LiInO2 (Fd-3m) by r2SCAN+rVV10 => shear modulus of elasticity 51 GPa, Young's modulus 133 GPa
Cd3I5 (P-3m1) by r2SCAN+rVV10 => shear modulus of elasticity 9 GPa, Young's modulus 23 GPa
MgTiPt2 (Fm-3m) by DFT-r2SCAN => shear modulus of elasticity 31 GPa, Young's modulus 89 GPa
Nb8Au3N4 (R3m) by DFT-r2SCAN => shear modulus of elasticity 81 GPa, Young's modulus 214 GPa
CdZnSn2As4 (I-4) by r2SCAN+rVV10 => shear modulus of elasticity 30 GPa, Young's modulus 77 GPa
RuAs (Pm-3m) by DFT-r2SCAN => shear modulus of elasticity 35 GPa, Young's modulus 99 GPa
Ir7Al6Si8 (Im-3m) by DFT-r2SCAN => shear modulus of elasticity 87 GPa, Young's modulus 227 GPa
YOF (P21/c) by DFT-r2SCAN => shear modulus of elasticity 57 GPa, Young's modulus 149 GPa